Computed values

Mo3N2 in No. 12 | r2SCAN | shear modulus: 168 GPa | Young's modulus: 432 GPa
MgHgSeS in No. 156 | r2SCAN+rVV10 | shear modulus: 15 GPa | Young's modulus: 41 GPa
In4SbS8 in Cm | PBEsol | shear modulus: 13 GPa | Young's modulus: 35 GPa
ScTi3As2 in I4mm | r2SCAN+rVV10 | shear modulus: 76 GPa | Young's modulus: 190 GPa